Calculated properties

At the HSE03 level, a (010) slab of ordered GeS0.5Te0.5 (Cm) (film thickness 9.9 Å) (remark: doubtful: the cells may differ in a second way, such as a distortion that only some of them made, so their differences needn't come from the stated change) shows a computed band gap of 0.85 eV. At the PBEsol level, lanthanum copper oxyselenide (P4/nmm) shows a formation energy from the elements of -2.07 eV per atom.